Simulation summary

Crystal, Space group, Case, Theory, Result
Ti2Co3Al, Cmmm, -, r2SCAN+rVV10, total magnetic moment per atom 0.33 μB per atom
Mg₂NiO₄, Imma, -, r2SCAN, lattice parameter a 5.778 Å; b-axis length 5.802 Å; lattice constant c 8.371 Å
ZrScPd₁₆, C2/m, -, HSE06, calculated VBM–CBM gap 0.00 eV
SrNiGeN (100) surface, P4/nmm, 5.6 Å film, r2SCAN, E_vac − EF 3.25 eV
InGa₃NAs₃, Pm, "neutral Ga-site vacancy (VGa) (next to 4 As), 32-atom cell", HSE06, density of states within about 0.4 eV of the Fermi energy 0.089 states/eV per atom
HfSSe, P1, "Se-site P (PSe) (site 1 of 5), 1 in 10", HSE06+D3(BJ), calculated largest energy gap near the Fermi level 1.061 eV; calculated energy separation between the highest filled and lowest empty states 0.000 eV
ordered In₀.₅Al₀.₅P₀.₂₅Sb₀.₇₅ (010) surface, Cm, 6.6 Å film, PBEsol, electron affinity 4.77 eV
ZrTi₅C₆, P3̄m1, "C-site B (BC) (site 1 of 3), 1 in 24", HSEsol, density of states within about 0.4 eV of the Fermi energy 0.115 states/eV per atom